Crystal; Case; Theory; Remark; s-projected atomic spin population (PAW sphere) [electrons]; Atomic p spin population (PAW sphere) [electrons]; l = 2 spin population in the atom's PAW augmentation sphere [electrons]
a-InGaZnO4 cooled at a rate of 3 × 10¹² K/s; "In atom (neighbours O at 2.03, 2.04, 2.13, 2.34 and 2.54 Å; nearest metal Zn at 3.28 Å; 2.59 Å from the defect) at an O vacancy (charge +1; the missing O was bonded to 1 In, 1 Ga and 2 Zn; nearest metals Ga at 1.8 Å, Zn at 2.1 Å, Zn at 2.5 Å, In at 2.6 Å and Ga at 3.5 Å)"; r2SCAN; "a learned potential made the glass; it may ionize in a larger cell; this form is never the stable one in HSE06"; 0.004; 0.000; 0.001